ordered CuSn0.5Ge0.5O3 [R3] by PBE (remark: doubtful: the result may have an error that comes from the set-up or the analysis) -> mean distance from the Cu site to its first shell of neighbours 2.091 Å